At the r2SCAN+rVV10 level, the reaction [C7H5O]* + Hf(NMe2)4 → NMe2* + [C7H5O]Hf(NMe2)3* (Hf(NMe2)4 = tetrakis(dimethylamido)hafnium) at a full inhibitor layer of benzaldehyde (bound by benzaldehyde → C7H5O* + ½ H2; 2.5 per nm²) on Ru (0001), bare (surface cell area 1.57 nm²) (remark: not checked against measurements; from a constrained structure, not a true saddle) shows an apparent barrier (transition state vs. separated reactants) of 1.34 eV and a ΔE‡ (from the adsorbed state) of 2.28 eV. According to r2SCAN+rVV10, the reaction Si-O + H2O → Si-OH + H-O of one molecule with one Si-O bond in glassy SiO$_{2}$ (for one 1.63 Å Si–O bond chosen for its low-energy transition state, attacked Si coordinated by 4 O, leaving O by 2 Si, Si–O–Si angle 117°) (remark: barely checked against measurements; a learned potential made the glass; probably about 0.2 eV too low, to judge by coupled cluster on molecules; the attacked bond doesn't fully break) has an energy of the transition state with respect to the separated reactants (free molecule and glass) of 0.35 eV and a transition-state energy above the molecule's lowest state beside the bond of 0.79 eV.